Calculations on La2 Rh1 Se6 Zn1 [P1, #1] with r2SCAN+rVV10 yield a decomposition energy (negative if stable) of 55 meV per atom and a total DOS at the Fermi energy of 0.03 per eV per atom. With r2SCAN+rVV10, we obtain for Fe1 I1 Mn1 Se2 [I4$_1$/amd, #141] a maximum atomic magnetic moment μ$_{max}$ of 4.19 Bohr magnetons, a saturation magnetic polarisation J$_s$ of 0.47 T, a Fermi-level spin polarization magnitude of 15 % and a FM stabilisation energy against the most favourable competing order of -223 meV per magnetic atom. Calculations on Al1 O4 V2 [I4$_1$md, #109] with HSE06 yield a net spin moment of 0.0 μB per atom. With r2SCAN+rVV10, we obtain for Fe1 Ge1 S2 [P2$_1$/m, #11] a maximum atomic magnetic moment μ$_{max}$ of 3.03 Bohr magnetons, a saturation magnetic polarisation J$_s$ of 0.00 T and a FM stabilisation energy against the most favourable competing order of -216 meV per magnetic atom.